Formula	Symmetry	Case	Theory	Bulk elastic modulus [GPa]
Bi1 Cu1 Fe1	P4/nmm	-	r2SCAN	75
Ni3 Sb1	P6₃/mmc	-	PBEsol	193
Sr2Pt6Si	C2/m	-	PET-OMat-S (machine-learned potential)	127
Al4 Ir3 Pt1	P2/m	-	PET-MAD-S 1.6 (machine-learned potential)	191
Cd3 Se1 Te2	P3̄m1	-	r2SCAN+rVV10	61
Hf4Ta4TeSe3	I4mm	-	rVV10	60
Sc2FeAl4Ga2	I4/mmm	-	SevenNet-l3i5 (machine-learned potential)	94
Ca1 Ir3 Rh1 Sr1	R3̄m	R3̄m ordered phase, 75% dissimilar pairs	PET-OMat-S (machine-learned potential)	142
Al3 Mo2 Nb4	P3̄m1	-	r2SCAN	177
Co2 Nb3 Si4 Ta1	C2	-	PBEsol	226
La3Pd4Ag4	Immm	on the lattice of La3Pd4Zn4	SevenNet-0 (machine-learned potential)	112
Ag2HgSnS2Se2	Amm2	-	PET-OMat-S (machine-learned potential)	45
Ca1 Cr2 O8 Sr1	I4̄m2	-	HSE06	66
Co1 Nb2 Zn1	P4/mmm	-	HSE06	170
Nb3WAl2C2	P3m1	-	PBEsol	192
Ba2 Ca1 Sb2	P3̄m1	lattice parameters set to Ba₂SrSb₂ values	r2SCAN	25